Calculated properties

orthorhombic SiS2 in Ibam, Al substituting for Si, 1 in 16 by DFT (LDA) (remark: doubtful: it includes the strain energy of another functional's geometry) → substitution energy 0.17 eV
(110) TiTaNbC3 surface in #107, 6.6 Å slab by DFT-PBE (remark: doubtful: it includes the strain energy of another functional's geometry) → surface energy per unit area 1.51 J m⁻²
GeSiO4 in I41md, (110) surface, 8.6 Å film by DFT-r2SCAN → IP 8.96 eV
BaPtSi in #198, Va_Pt (q = 0) center, 24-atom supercell, elemental reference states by PET-OMAD-S (machine-learned potential) → energy of formation 2.82 eV